{"compound": "Mg3Y4Ag", "space_group": "P4/mmm, No. 123", "system": "-1.5% biaxial strain in the (110) plane", "method": "DFT (r2SCAN)", "N(E) within ~0.2 eV of EF [states/eV per atom]": 0.957, "total energy per atom referenced to zero strain [meV atom⁻¹]": 3.937, "average in-plane stress (tensile positive) [GPa]": -1.664}
{"compound": "TiTaMo4", "space_group": "F-43m", "method": "rev-vdW-DF2", "N(E) within ~0.2 eV of EF [states/eV per atom]": 0.752}
{"compound": "Mg6MnAs2", "space_group": "P-62m, No. 189", "method": "TPSS", "N(E) within ~0.2 eV of EF [states/eV per atom]": 0.548, "DOS spin polarization near EF [%]": -56.72, "maximum spin magnetic moment on a single atom [μB]": 3.572}
{"compound": "Hf6AlGaN2", "space_group": "Amm2, No. 38", "method": "WC", "N(E) within ~0.2 eV of EF [states/eV per atom]": 0.477}
{"compound": "PdCu", "space_group": "R-3m, No. 166", "method": "r2SCAN-L", "N(E) within ~0.2 eV of EF [states/eV per atom]": 0.468, "average band velocity magnitude at EF [10⁵ m/s]": 6.251}
{"compound": "PbAg2AlSe4", "space_group": "I222, No. 23", "method": "optB86b-vdW", "N(E) within ~0.2 eV of EF [states/eV per atom]": 0.289}
{"compound": "TaAgCu", "space_group": "P4/nmm, No. 129", "method": "AM05", "N(E) within ~0.2 eV of EF [states/eV per atom]": 0.426}
{"compound": "Zr2VFe3", "space_group": "R-3m, No. 166", "system": "spins parallel", "method": "BLYP", "N(E) within ~0.2 eV of EF [states/eV per atom]": 0.972, "DOS spin polarization near EF [%]": -23.30, "maximum spin magnetic moment on a single atom [μB]": 0.884}
{"compound": "La2Rh2PdGe3", "space_group": "Amm2, No. 38", "method": "EV93", "N(E) within ~0.2 eV of EF [states/eV per atom]": 0.492}
{"compound": "AlNi2Cu5", "space_group": "C2/m, No. 12", "method": "vdW-DF3-opt2", "N(E) within ~0.2 eV of EF [states/eV per atom]": 0.394}
{"compound": "Ta2Cr3Ru", "space_group": "R-3m, No. 166", "method": "r2SCAN+SOC", "N(E) within ~0.2 eV of EF [states/eV per atom]": 1.250}
{"compound": "W2Co3Ag3", "space_group": "Amm2, No. 38", "system": "at 7.5 GPa", "method": "DFT (r2SCAN)", "N(E) within ~0.2 eV of EF [states/eV per atom]": 0.936}
{"compound": "Pd2TeSe6", "space_group": "P-31m, No. 162", "method": "optB88-vdW", "remark": "doubtful", "N(E) within ~0.2 eV of EF [states/eV per atom]": 0.427}
{"compound": "ReCo2Ge", "space_group": "Fm-3m", "system": "on the lattice of MnCo2Ge", "method": "DFT (LDA)", "N(E) within ~0.2 eV of EF [states/eV per atom]": 1.657, "average band velocity magnitude at EF [10⁵ m/s]": 1.967, "DOS spin polarization near EF [%]": -23.36, "maximum spin magnetic moment on a single atom [μB]": 0.279}
{"compound": "SrPdS2O", "space_group": "Cmcm, No. 63", "method": "vdW-DF3-opt2", "N(E) within ~0.2 eV of EF [states/eV per atom]": 0.470}
{"compound": "Ta3Pd2", "space_group": "I4/mmm, No. 139", "system": "-3% biaxial strain in the (100) plane", "method": "v2-sregTM", "N(E) within ~0.2 eV of EF [states/eV per atom]": 0.741}
{"compound": "ordered Fe3Sn0.5Si0.5", "space_group": "P4/mmm, No. 123", "system": "+3.6% uniaxial strain along [110]", "method": "v2-sregTM", "N(E) within ~0.2 eV of EF [states/eV per atom]": 0.795, "DOS spin polarization near EF [%]": -26.31, "maximum spin magnetic moment on a single atom [μB]": 2.618}
{"compound": "Sr2PtCoSi2", "space_group": "P-4m2, No. 115", "system": "+1.6% biaxial strain in the (001) plane", "method": "DFT (PBEsol)", "N(E) within ~0.2 eV of EF [states/eV per atom]": 0.636, "average in-plane stress (tensile positive) [GPa]": 1.317}
{"compound": "ordered InAs0.5Sb0.5", "space_group": "P4/nmm, No. 129", "system": "started as P4/nmm", "method": "DFT (r2SCAN)", "remark": "doubtful", "N(E) within ~0.2 eV of EF [states/eV per atom]": 0.312}
{"compound": "PdAuIn", "space_group": "Imma, No. 74", "method": "DFT (PBEsol)", "remark": "doubtful", "N(E) within ~0.2 eV of EF [states/eV per atom]": 0.258}
{"compound": "CdSnAs2", "space_group": "Cm, No. 8", "system": "on the lattice of HgSnAs2", "method": "HSEsol", "N(E) within ~0.2 eV of EF [states/eV per atom]": 0.066}
{"compound": "Y3ZrRh4", "space_group": "P4/mmm, No. 123", "system": "+2% biaxial strain in the (001) plane", "method": "SCAN", "N(E) within ~0.2 eV of EF [states/eV per atom]": 0.572}
{"compound": "CeCo3B2", "space_group": "P6/mmm, No. 191", "method": "PBEsol+SOC", "N(E) within ~0.2 eV of EF [states/eV per atom]": 0.582}
{"compound": "Mo2CrPtN", "space_group": "P4/mmm, No. 123", "method": "AM05+SOC", "N(E) within ~0.2 eV of EF [states/eV per atom]": 0.978, "maximum spin magnetic moment on a single atom [μB]": 0.582, "maximum on-site orbital magnetic moment (absolute value) [μB]": 0.010}
{"compound": "LaPt4Si", "space_group": "Cmmm, No. 65", "method": "DFT (PBEsol)", "N(E) within ~0.2 eV of EF [states/eV per atom]": 0.445}
{"compound": "ordered GaAs0.5Sb0.5", "space_group": "R3m, No. 160", "system": "+2% biaxial strain in the (10-10) plane, other dimensions held", "method": "DFT (LDA)", "N(E) within ~0.2 eV of EF [states/eV per atom]": 0.036}
{"compound": "La2Pt4InSi3", "space_group": "P-4m2, No. 115", "system": "-1% biaxial strain in the (001) plane", "method": "DFT (r2SCAN)", "remark": "doubtful", "N(E) within ~0.2 eV of EF [states/eV per atom]": 0.457}
{"compound": "CuCN2", "space_group": "R-3m", "system": "-4.5% uniaxial strain along [0001]", "method": "DFT (r2SCAN)", "N(E) within ~0.2 eV of EF [states/eV per atom]": 0.454, "average band velocity magnitude at EF [10⁵ m/s]": 4.148, "total energy per atom referenced to zero strain [meV atom⁻¹]": 19.50, "applied uniaxial stress (σ > 0 for tension) [GPa]": -13.22}
{"compound": "AgPbSBr", "space_group": "P4/nmm, No. 129", "method": "mBEEF", "N(E) within ~0.2 eV of EF [states/eV per atom]": 0.137}
{"compound": "MgCu2-type LaAl2", "method": "DFT (r2SCAN)", "N(E) within ~0.2 eV of EF [states/eV per atom]": 0.582}
{"compound": "NiPdTi2", "space_group": "Pm", "method": "DFT (r2SCAN)", "N(E) within ~0.2 eV of EF [states/eV per atom]": 0.980, "average band velocity magnitude at EF [10⁵ m/s]": 2.737}
{"compound": "RuCoAg2Al6", "space_group": "P3m1", "method": "DFT (PBEsol)", "N(E) within ~0.2 eV of EF [states/eV per atom]": 0.339, "Voigt–Reuss–Hill shear modulus [GPa]": 68.12, "Young's modulus (Voigt–Reuss–Hill average) [GPa]": 173.5, "elastic tensor component C11 [GPa]": 215.4, "elastic tensor component C12 [GPa]": 88.42, "elastic tensor component C13 [GPa]": 73.05}